First-principles data

a-Si2N2O terminated by NH2 (1.7 nm⁻²), OH (3.4 nm⁻²) and NH (3.4 nm⁻²), C atom (in CF2; bonded to 2 F, and to N and Si of the surface) of reacted CF2 (inserted into a surface Si-N bond), coverage 0.85 per nm² | r2SCAN+rVV10 (remark: one small patch, and a learned potential made the glass; the surface is metastable, as it has a lower form; other products may be lower) | shortest C–F bond 1.40 angstrom | C-F bond length (max) 1.42 angstrom | bond length between adsorbate C and surface N 1.40 angstrom | bond length between adsorbate C and surface Si 1.91 angstrom | height above the topmost non-hydrogen atom of the adsorbate-free surface -1.6 angstrom